Relaxed structures from a DFT study of these cases:
- interstitial He in CoSi (P213)
- a neutral Co vacancy in CoSi (P213)
- He trapped at a vacancy of Co in CoSi (P213)
- a neutral Si vacancy in CoSi (P213)
- He trapped at a vacancy of Si in CoSi (P213)
- He migration by the interstitial mechanism in CoSi (P213)

They can include metastable forms, forms that only their symmetry keeps from distorting, and reference structures, such as a clean host or a free molecule. Many lattices were held, and may come from another functional. Learned potentials proposed many of the starting structures, and made any amorphous part.

A supercell (64 Co, 1 He and 64 Si atoms), relaxed in r2SCAN:
129
Lattice="8.7669 0 8.7669 0 8.7669 8.7669 0 -8.7669 8.7669" pbc="T T T"
Co 1.556 -0.645 2.83
Si 0.621 1.489 2.859
Co 0.643 -3.746 5.027
Co 0.625 0.626 5.029
Si 1.502 -1.513 5.069
Si 1.484 2.91 5.093
Co 3.738 -1.554 5.943
Si 2.856 0.673 5.918
Co 1.554 -5.025 7.221
Co 1.549 -0.653 7.221
Co 5.945 -0.655 7.239
Co 1.55 3.754 7.227
Si 0.688 -2.881 7.259
Si 0.688 1.508 7.25
Si 5.073 1.51 7.271
Si 0.683 5.895 7.268
Co 2.834 -2.834 8.124
Si 3.699 -0.686 8.089
Co 2.832 1.558 8.122
Si 3.696 3.704 8.097
Co 0.639 -8.129 9.411
Co 0.638 -3.74 9.407
Co 5.013 -3.734 9.406
Co 0.672 0.638 9.392
Co 5.022 0.642 9.409
Co 0.634 5.021 9.412
Si 1.506 -5.894 9.457
Si 1.514 -1.513 9.452
Si 5.891 -1.505 9.458
Si 1.503 2.877 9.455
Si 5.886 2.88 9.456
Si 1.507 7.261 9.455
Si 2.868 -3.69 10.265
Co 8.128 -1.553 10.323
Co 3.74 -1.548 10.32
Si 2.881 0.688 10.275
Si 7.252 0.682 10.269
Co 3.741 2.833 10.32
Si 2.872 5.068 10.274
Co 3.77 -5.954 10.352
Co 1.53 -5.006 11.581
Co 5.936 -5.012 11.609
Si 0.676 -2.868 11.645
Si 5.066 -2.862 11.645
Co 1.552 -0.638 11.596
Co 5.933 -0.64 11.601
Si 0.695 1.509 11.645
Si 5.066 1.508 11.641
Co 1.547 3.739 11.597
Co 5.931 3.747 11.599
Si 0.683 5.887 11.646
Si 5.066 5.89 11.644
Si 3.646 -4.965 12.441
Co 2.646 -7.195 12.524
Co 2.819 -2.809 12.507
Co 7.21 -2.842 12.512
Si 3.697 -0.676 12.464
Si 8.076 -0.694 12.466
Co 7.207 1.55 12.506
Co 2.832 1.553 12.511
Si 3.697 3.698 12.463
Si 8.074 3.701 12.464
Co 2.826 5.92 12.512
Si 3.697 8.019 12.479
He 4.261 -7.115 12.768
Co 0.634 -3.731 13.79
Co 5.022 -3.742 13.796
Si 1.505 -1.499 13.841
Si 5.886 -1.508 13.833
Co 0.647 0.639 13.795
Co 5.022 0.641 13.786
Si 1.512 2.877 13.838
Si 5.887 2.88 13.824
Co 5.021 5.025 13.791
Co 5.087 -8.193 13.867
Si 5.948 -5.853 13.89
Si 5.904 7.231 13.857
Si 7.257 0.684 14.648
Co 3.739 -5.911 14.73
Co 8.144 -5.928 14.717
Si 2.868 -3.682 14.663
Si 7.267 -3.695 14.666
Co 8.124 -1.559 14.694
Co 3.741 -1.549 14.701
Si 2.877 0.688 14.658
Co 3.743 2.835 14.699
Co 8.121 2.839 14.698
Si 2.876 5.064 14.659
Si 7.263 5.072 14.655
Co 5.939 -5.009 16.007
Si 5.067 -2.873 16.031
Co 1.55 -0.638 15.986
Co 5.941 -0.647 15.971
Si 0.694 1.508 16.037
Si 5.075 1.509 15.996
Co 5.932 3.755 15.96
Si 5.068 5.895 16.028
Si 3.689 -0.691 16.839
Si 8.095 -0.696 16.826
Si 3.693 3.699 16.847
Si 8.089 3.701 16.839
Co 7.218 -7.213 16.9
Si 8.087 -5.066 16.856
Co 2.828 -2.829 16.898
Co 7.221 -2.832 16.895
Co 7.229 1.545 16.865
Co 2.837 1.557 16.899
Co 7.215 5.932 16.899
Si 8.086 8.077 16.86
Co 5.052 0.632 18.099
Si 5.912 2.952 18.119
Co 5.02 -3.735 18.18
Si 5.89 -1.517 18.212
Si 7.257 -3.7 19.04
Si 7.351 0.604 18.969
Si 2.892 0.688 19.046
Si 7.261 5.072 19.046
Co 8.117 -5.928 19.078
Co 3.745 -1.551 19.078
Co 8.128 -1.558 19.079
Co 8.106 2.812 19.082
Si 5.45 1.57 20.046
Co 5.918 -0.619 20.375
Si 8.084 -0.689 21.239
Si 8.096 3.702 21.235
Co 7.213 -2.828 21.273
Co 7.24 1.552 21.311
Co 8.129 -1.552 23.475
Si 7.292 0.681 23.458

A supercell (64 Co, 1 He and 64 Si atoms), relaxed in r2SCAN:
129
Lattice="8.7669 0 8.7669 0 8.7669 8.7669 0 -8.7669 8.7669" pbc="T T T"
Co 1.55 -0.639 2.829
Si 0.678 1.502 2.887
Co 0.644 -3.747 5.029
Co 0.639 0.63 5.029
Si 1.507 -1.507 5.07
Si 1.509 2.881 5.064
Co 3.744 -1.551 5.936
Si 2.877 0.686 5.895
Co 1.555 -5.05 7.216
Co 1.555 -0.646 7.219
Co 5.941 -0.636 7.215
Co 1.553 3.742 7.214
Si 0.699 -2.891 7.274
Si 0.687 1.504 7.257
Si 5.071 1.512 7.259
Si 0.688 5.887 7.263
Co 2.857 -2.833 8.13
Si 3.702 -0.674 8.076
Co 2.831 1.557 8.124
Si 3.697 3.7 8.08
Co 0.608 -8.172 9.404
Si 1.26 -6.011 9.405
Co 0.641 -3.747 9.433
Co 5 -3.741 9.412
Si 1.496 -1.482 9.432
Co 0.637 0.646 9.403
Co 5.029 0.65 9.398
Si 1.506 2.878 9.45
Si 5.875 2.879 9.447
Co 0.639 5.022 9.408
He 2.867 -5.059 9.46
Si 5.897 -1.503 9.455
Si 1.507 7.245 9.457
Co 8.123 -1.562 10.322
Co 3.771 -1.472 10.33
Si 2.872 0.701 10.271
Si 7.24 0.667 10.275
Co 3.742 2.833 10.317
Si 2.875 5.07 10.272
Si 2.828 -3.447 10.393
Co 3.896 -6.088 10.465
Co 1.547 -5.028 11.577
Co 5.957 -5.002 11.607
Si 5.079 -2.869 11.648
Co 1.552 -0.642 11.597
Co 5.937 -0.64 11.61
Si 0.684 1.504 11.638
Si 5.067 1.508 11.642
Co 1.549 3.744 11.594
Co 5.925 3.752 11.603
Si 0.683 5.888 11.647
Si 5.063 5.891 11.646
Si 0.658 -2.877 11.667
Si 3.696 3.703 12.45
Co 2.81 -7.224 12.532
Si 3.696 -5.063 12.46
Co 7.221 -2.83 12.519
Si 3.7 -0.664 12.483
Si 8.084 -0.691 12.468
Co 2.823 1.547 12.5
Co 7.215 1.541 12.511
Si 8.079 3.695 12.472
Co 2.829 5.938 12.505
Si 3.696 8.081 12.469
Co 2.829 -2.8 12.555
Co 5.028 -8.137 13.808
Si 5.894 -5.888 13.835
Co 0.642 -3.745 13.792
Co 5.021 -3.743 13.789
Si 1.501 -1.501 13.848
Si 5.893 -1.509 13.841
Co 0.64 0.634 13.786
Co 5.035 0.639 13.79
Si 1.501 2.873 13.825
Si 5.908 2.875 13.815
Co 5.022 5.023 13.792
Si 5.89 7.256 13.839
Co 3.756 2.805 14.626
Si 2.859 5.078 14.635
Co 3.748 -5.932 14.701
Co 8.128 -5.936 14.701
Si 2.882 -3.699 14.671
Si 7.262 -3.698 14.656
Co 8.136 -1.561 14.71
Co 3.748 -1.548 14.711
Si 2.88 0.678 14.654
Si 7.267 0.682 14.659
Co 8.137 2.828 14.698
Si 7.272 5.074 14.651
Co 5.93 -5.02 15.979
Si 5.072 -2.875 16.029
Co 1.554 -0.64 15.984
Co 5.945 -0.647 15.98
Si 0.685 1.483 16
Si 5.074 1.496 16.019
Co 5.979 3.747 15.95
Si 5.09 5.915 16.027
Si 3.817 3.739 16.609
Si 8.058 -5.05 16.838
Si 8.082 -0.687 16.848
Si 8.097 3.693 16.849
Si 8.076 8.069 16.843
Co 7.217 -7.214 16.894
Co 2.833 -2.831 16.895
Co 7.221 -2.836 16.896
Si 3.695 -0.682 16.851
Co 2.837 1.575 16.893
Co 7.215 1.554 16.892
Co 7.216 5.933 16.895
Co 5.018 -3.741 18.172
Si 5.89 -1.513 18.219
Co 5.033 0.616 18.15
Si 5.889 2.88 18.212
Si 7.25 -3.693 19.044
Si 2.871 0.687 19.037
Si 7.261 0.681 19.038
Si 7.256 5.066 19.036
Co 8.049 -5.947 19.112
Co 3.74 -1.552 19.089
Co 8.126 -1.553 19.085
Co 8.127 2.828 19.082
Co 5.946 -0.658 20.37
Si 5.12 1.455 20.461
Si 8.086 -0.689 21.232
Si 8.088 3.698 21.231
Co 7.21 -2.832 21.282
Co 7.233 1.547 21.287
Si 7.264 0.685 23.428
Co 8.13 -1.554 23.471

A supercell (64 Co, 1 He and 64 Si atoms), relaxed in r2SCAN:
129
Lattice="8.7669 0 8.7669 0 8.7669 8.7669 0 -8.7669 8.7669" pbc="T T T"
Co 1.592 -0.632 2.819
Si 0.674 1.51 2.882
Co 0.636 -3.745 5.036
Co 0.644 0.626 5.019
Si 1.484 -1.528 5.092
Si 1.508 2.876 5.067
Si 2.874 0.69 5.901
Co 3.733 -1.58 5.987
Co 1.54 -5.019 7.213
Co 1.551 -0.641 7.223
Co 5.934 -0.638 7.209
Co 1.554 3.739 7.209
Si 0.678 -2.873 7.272
Si 0.687 1.503 7.259
Si 5.067 1.502 7.255
Si 0.686 5.883 7.256
Co 2.827 -2.838 8.139
Si 3.694 -0.686 8.098
Co 2.833 1.549 8.126
Si 3.699 3.693 8.077
Co 0.588 -8.116 9.378
Si 1.483 -5.867 9.43
Co 0.633 -3.737 9.409
Co 5.022 -3.749 9.409
Co 0.639 0.641 9.408
Co 5.023 0.639 9.405
Si 1.502 2.867 9.447
Co 0.635 5.014 9.399
Si 1.493 7.25 9.443
Si 1.506 -1.505 9.456
Si 5.89 -1.506 9.453
Si 5.887 2.878 9.453
Co 3.756 -5.974 10.326
Si 2.882 -3.703 10.275
Co 3.745 -1.553 10.319
Co 8.133 -1.55 10.32
Si 2.877 0.684 10.273
Si 7.245 0.69 10.272
Co 3.743 2.824 10.316
Si 2.866 5.029 10.258
Co 1.557 -5.027 11.584
Co 5.964 -4.971 11.609
Si 0.691 -2.881 11.644
Si 5.07 -2.861 11.649
Co 1.561 -0.642 11.599
Co 5.937 -0.639 11.597
Si 0.692 1.502 11.642
Si 5.069 1.508 11.642
Co 1.545 3.732 11.593
Co 5.934 3.745 11.599
Si 0.684 5.885 11.641
Si 5.076 5.902 11.65
Co 2.809 -7.192 12.533
Si 3.694 -5.058 12.468
Co 2.835 -2.832 12.509
Co 7.222 -2.819 12.515
Si 3.7 -0.685 12.466
Si 8.087 -0.683 12.46
Co 2.832 1.552 12.51
Co 7.216 1.551 12.507
Si 3.701 3.692 12.46
Si 8.084 3.697 12.461
Co 2.801 5.885 12.53
Si 3.624 7.962 12.637
Co 5.016 -8.139 13.751
Co 0.645 -3.749 13.788
Co 5.025 -3.735 13.791
Si 1.517 -1.512 13.841
Si 5.889 -1.503 13.837
Co 0.652 0.635 13.798
Co 5.027 0.641 13.782
Si 1.508 2.876 13.834
Si 5.896 2.883 13.826
Co 5.022 5.026 13.791
Si 5.901 7.251 13.849
Si 5.912 -5.866 13.857
Co 3.758 -5.94 14.698
Co 8.129 -5.923 14.706
Si 2.881 -3.699 14.655
Si 7.257 -3.687 14.664
Co 3.743 -1.55 14.704
Co 8.121 -1.55 14.709
Si 2.882 0.683 14.65
Si 7.265 0.685 14.651
Co 3.749 2.839 14.69
Co 8.134 2.83 14.697
Si 2.876 5.05 14.672
Si 7.268 5.064 14.656
Co 5.933 -5.016 15.988
Si 5.067 -2.869 16.032
Co 1.552 -0.638 15.985
Co 5.942 -0.639 15.976
Si 0.67 1.508 16.009
Si 5.084 1.518 15.988
Co 5.943 3.749 15.973
Si 5.076 5.881 16.038
Co 2.812 1.583 16.844
Si 3.701 3.7 16.843
Si 8.087 3.698 16.841
Si 8.071 8.075 16.839
Co 7.203 -7.21 16.887
Si 8.07 -5.061 16.852
Co 2.821 -2.848 16.878
Co 7.206 -2.822 16.903
Si 3.693 -0.691 16.86
Si 8.077 -0.683 16.856
Co 7.231 1.563 16.878
Co 7.215 5.935 16.894
Co 5.045 0.685 18.065
Co 5.024 -3.75 18.167
Si 5.872 -1.488 18.237
Si 5.9 2.891 18.208
Si 2.704 0.762 18.92
Si 7.253 -3.693 19.042
Si 7.249 0.691 19.034
Si 7.27 5.08 19.034
Co 8.119 -5.934 19.083
Co 3.7 -1.661 19.064
Co 8.134 -1.558 19.086
Co 8.125 2.832 19.087
He 4.194 0.184 19.909
Co 6.044 -0.66 20.41
Si 5.19 1.677 20.484
Si 8.122 -0.7 21.244
Si 8.101 3.714 21.233
Co 7.232 -2.847 21.288
Co 7.266 1.572 21.308
Si 7.266 0.683 23.425
Co 8.137 -1.559 23.474

A supercell (63 Co, 1 He and 64 Si atoms), relaxed in r2SCAN:
128
Lattice="8.7669 0 8.7669 0 8.7669 8.7669 0 -8.7669 8.7669" pbc="T T T"
He 1.516 -0.675 2.864
Si 0.714 1.524 2.853
Co 0.643 -3.754 5.035
Co 0.627 0.608 4.987
Si 1.508 -1.524 5.138
Si 1.506 2.872 5.067
Co 3.753 -1.554 5.943
Si 2.866 0.669 5.865
Co 1.554 -5.024 7.217
Co 1.548 -0.63 7.233
Co 5.939 -0.639 7.215
Co 1.552 3.744 7.212
Si 0.682 -2.878 7.268
Si 0.686 1.51 7.264
Si 5.07 1.505 7.262
Si 0.688 5.896 7.262
Co 2.831 -2.828 8.13
Si 3.7 -0.68 8.082
Co 2.831 1.554 8.123
Si 3.697 3.698 8.081
Co 0.653 -8.137 9.423
Co 0.637 -3.74 9.407
Co 5.02 -3.747 9.405
Si 5.887 -1.505 9.449
Co 0.64 0.642 9.407
Co 5.027 0.639 9.406
Co 0.638 5.017 9.398
Si 1.53 7.289 9.435
Si 1.512 -5.88 9.453
Si 1.507 -1.506 9.458
Si 1.511 2.877 9.451
Si 5.889 2.879 9.454
Co 3.743 -5.943 10.325
Si 2.88 -3.696 10.272
Co 3.744 -1.551 10.318
Si 2.879 0.688 10.272
Si 7.286 0.674 10.291
Co 3.745 2.836 10.32
Si 2.86 5.095 10.285
Co 8.162 -1.565 10.351
Co 1.56 -5.011 11.599
Co 5.934 -5.025 11.597
Si 0.684 -2.874 11.647
Si 5.061 -2.883 11.642
Co 1.553 -0.639 11.598
Co 5.918 -0.644 11.589
Si 0.686 1.502 11.644
Si 5.069 1.509 11.64
Co 1.562 3.727 11.603
Co 5.936 3.747 11.599
Si 0.666 5.821 11.642
Si 5.063 5.892 11.646
Si 3.716 8.106 12.437
Co 2.822 -7.23 12.498
Si 3.7 -5.069 12.466
Co 2.829 -2.831 12.512
Co 7.204 -2.842 12.508
Si 3.693 -0.684 12.465
Si 8.013 -0.683 12.484
Co 2.833 1.552 12.511
Co 7.208 1.562 12.513
Si 3.702 3.696 12.465
Si 8.087 3.697 12.463
Co 2.799 5.972 12.523
Co 5.032 -8.123 13.791
Si 5.889 -5.891 13.837
Co 0.64 -3.745 13.792
Co 5.023 -3.747 13.792
Si 1.504 -1.507 13.834
Si 5.883 -1.509 13.838
Co 0.639 0.638 13.791
Co 5.021 0.64 13.788
Si 1.509 2.87 13.843
Si 5.888 2.88 13.836
Co 5.013 5.026 13.784
Si 5.889 7.263 13.831
Co 3.74 -5.947 14.696
Co 8.126 -5.935 14.706
Si 2.877 -3.701 14.655
Si 7.258 -3.7 14.66
Co 3.744 -1.554 14.7
Co 8.116 -1.549 14.713
Si 2.879 0.688 14.655
Si 7.255 0.692 14.665
Co 3.747 2.829 14.706
Co 8.134 2.821 14.7
Si 2.883 5.062 14.663
Si 7.262 5.07 14.656
Co 5.934 -5.025 15.985
Si 5.067 -2.877 16.029
Co 1.552 -0.632 15.97
Co 5.934 -0.637 15.983
Si 0.685 1.509 16.028
Si 5.066 1.508 16.033
Co 5.94 3.748 15.978
Si 5.071 5.891 16.03
Si 3.698 -0.679 16.84
Si 8.082 3.696 16.847
Co 7.222 -7.218 16.907
Si 8.081 -5.069 16.851
Co 2.836 -2.831 16.885
Co 7.212 -2.832 16.894
Si 8.075 -0.683 16.857
Co 2.826 1.552 16.903
Co 7.212 1.555 16.898
Si 3.699 3.694 16.852
Co 7.218 5.942 16.905
Si 8.084 8.081 16.854
Co 5.011 -3.737 18.178
Si 5.89 -1.506 18.218
Co 5.015 0.635 18.175
Si 5.886 2.874 18.219
Si 7.257 -3.695 19.041
Si 7.262 0.688 19.038
Si 7.253 5.064 19.035
Co 8.127 -5.926 19.082
Co 8.126 -1.553 19.088
Co 3.728 -1.539 19.096
Si 2.841 0.648 19.078
Co 8.13 2.83 19.086
Co 5.947 -0.64 20.359
Si 5.078 1.507 20.406
Si 8.084 -0.687 21.234
Si 8.08 3.691 21.236
Co 7.214 -2.833 21.278
Co 7.218 1.552 21.28
Si 7.263 0.686 23.427
Co 8.125 -1.552 23.471

A supercell (64 Co, 1 He and 63 Si atoms), relaxed in r2SCAN:
128
Lattice="8.7669 0 8.7669 0 8.7669 8.7669 0 -8.7669 8.7669" pbc="T T T"
Co 1.583 -0.742 2.822
He 0.696 1.493 2.889
Co 0.638 -3.747 5.022
Si 1.483 2.827 5.006
Si 1.503 -1.496 5.061
Co 0.63 0.607 5.125
Co 3.75 -1.56 5.942
Si 2.868 0.688 5.878
Co 1.556 -5.025 7.219
Co 1.564 -0.654 7.225
Co 5.937 -0.641 7.21
Co 1.55 3.731 7.185
Si 0.686 5.877 7.248
Si 0.688 -2.883 7.262
Si 0.681 1.501 7.263
Si 5.069 1.502 7.266
Co 2.831 -2.827 8.129
Si 3.703 -0.684 8.081
Co 2.829 1.552 8.13
Si 3.691 3.697 8.075
Co 0.618 -8.159 9.319
Co 0.634 -3.743 9.402
Co 5.026 -3.741 9.404
Co 0.632 0.64 9.405
Co 5.026 0.635 9.408
Si 1.503 2.876 9.443
Co 0.634 5.011 9.392
Si 1.505 7.258 9.449
Si 1.47 -5.931 9.509
Si 1.504 -1.505 9.454
Si 5.904 -1.495 9.457
Si 5.886 2.877 9.45
Co 3.738 -5.932 10.325
Si 2.889 -3.683 10.264
Co 3.752 -1.547 10.32
Co 8.132 -1.548 10.314
Si 2.877 0.686 10.269
Si 7.316 0.721 10.313
Co 3.74 2.83 10.316
Si 2.873 5.066 10.27
Co 5.946 -5.009 11.594
Co 1.582 -4.936 11.577
Si 0.682 -2.863 11.647
Si 5.081 -2.865 11.645
Co 1.552 -0.633 11.593
Co 5.941 -0.627 11.596
Si 0.682 1.509 11.641
Si 5.054 1.503 11.641
Co 1.551 3.745 11.591
Co 5.934 3.748 11.593
Si 0.689 5.886 11.641
Si 5.073 5.888 11.648
Si 8.13 -0.624 12.443
Si 8.121 3.641 12.429
Co 2.932 -7.207 12.543
Si 3.698 -5.066 12.464
Co 2.838 -2.812 12.524
Co 7.226 -2.802 12.51
Si 3.697 -0.681 12.462
Co 2.824 1.557 12.511
Co 7.127 1.572 12.542
Si 3.695 3.696 12.463
Co 2.844 5.925 12.523
Si 3.686 8.089 12.462
Co 5.033 -8.14 13.804
Si 5.891 -5.887 13.832
Co 0.637 -3.751 13.777
Co 5.029 -3.739 13.782
Si 1.502 -1.507 13.831
Si 5.902 -1.495 13.837
Co 0.633 0.639 13.783
Co 5.002 0.626 13.797
Si 1.504 2.881 13.836
Si 5.874 2.885 13.848
Co 5.017 5.02 13.791
Si 5.889 7.254 13.834
Si 2.877 -3.712 14.644
Si 7.264 5.053 14.644
Co 3.765 -5.939 14.71
Co 8.128 -5.933 14.7
Si 7.261 -3.692 14.651
Co 3.749 -1.559 14.709
Co 8.13 -1.561 14.724
Si 2.871 0.688 14.657
Si 7.256 0.686 14.658
Co 3.737 2.83 14.712
Co 8.122 2.825 14.697
Si 2.874 5.069 14.663
Co 5.938 -5.018 15.975
Si 5.068 -2.877 16.027
Co 1.565 -0.648 15.962
Co 5.929 -0.632 15.988
Si 0.687 1.509 16.013
Si 5.055 1.505 16.04
Co 5.931 3.746 15.985
Si 5.07 5.887 16.03
Si 8.08 -5.067 16.846
Si 8.079 3.692 16.838
Si 8.072 8.069 16.833
Co 7.209 -7.21 16.893
Co 2.822 -2.838 16.888
Co 7.208 -2.825 16.897
Si 3.685 -0.687 16.861
Si 8.077 -0.683 16.85
Co 2.818 1.554 16.901
Co 7.199 1.556 16.906
Si 3.685 3.693 16.864
Co 7.211 5.932 16.891
Co 5.015 -3.748 18.167
Si 5.882 -1.501 18.22
Co 4.992 0.64 18.186
Si 5.879 2.878 18.225
Si 7.258 -3.696 19.04
Si 7.251 0.687 19.041
Si 7.265 5.078 19.039
Co 8.094 -5.903 19.053
Co 3.751 -1.575 19.089
Co 8.123 -1.55 19.087
Si 2.814 0.707 19.089
Co 8.127 2.83 19.086
Co 5.938 -0.639 20.365
Si 5.071 1.509 20.416
Si 8.077 -0.686 21.231
Si 8.082 3.706 21.229
Co 7.216 -2.836 21.282
Co 7.212 1.559 21.277
Si 7.261 0.686 23.422
Co 8.127 -1.562 23.464
